DFT results

Within DFT-PBEsol, the neutral Si vacancy in Ge₃Si in C2/m, No. 12 (32-atom supercell under +0.8% (100) biaxial strain ({111} of the parent cubic lattice)) is found to have a mean outward shift of the defect site's first shell of neighbours of -0.307 Å and a largest shift of a host atom of 0.395 Å.
Within DFT-PBEsol, the neutral Co vacancy in CoScTe in P-43m, No. 215 (24-atom supercell) is found to have a mean outward shift of the defect site's first shell of neighbours of 0.018 Å and a largest shift of a host atom of 0.535 Å.